Simulation summary

LDA+U predicts that magnesium metatitanate (space group Pm-3m) has a highest zone-center phonon frequency of the computed cell of 959.4 cm^-1. PET-OMat-S (machine-learned potential) gives Al2Mn (space group P6/mmm) (remark: not the ground state) a highest zone-center phonon frequency of the computed cell of 438.7 cm^-1. DFT-r2SCAN predicts that SeO2 (space group P41212) has a highest zone-center phonon frequency of the computed cell of 862.3 cm^-1. DFT-r2SCAN gives ordered Zn0.25Cd0.75Te (space group Amm2) a highest zone-center phonon frequency of the computed cell of 167.1 cm^-1 and an excess enthalpy over a mechanical mixture of P42/mnm ZnTe and P42/mnm CdTe of 11.03 meV per atom.